Simulation summary

the reaction W(C2H4)Br* → W(C2H4)* + Br* on W(110) by rev-vdW-DF2 => d(W–Br) at the transition state for the bond being cleaved 3.33 Å, modulus of the imaginary harmonic frequency of the transition structure on a rigid slab 53 cm-1, net Bader charge on the adsorbate in the activated complex -1.19 e, ΔE_ZPE‡ for the forward reaction -0.02 eV